Compound; System; Method; Remark; Reaction energy per molecule (from the uncoated surface and the gas, negative if favourable) [eV]
adsorbate-free monoclinic ZrO2(001) surface; ordered monolayer of the carboxylic acid C13H26O2 (R-COOH → RCOO* + H*, R = dodecyl, H* on a surface anion), surface density 3.73 molecules per nm², 1 in each cell; BEEF-vdW on rev-vdW-DF2 geometries; "not checked against measurements; the surface may rebuild to a lower form; includes a rearrangement of the surface"; -2.31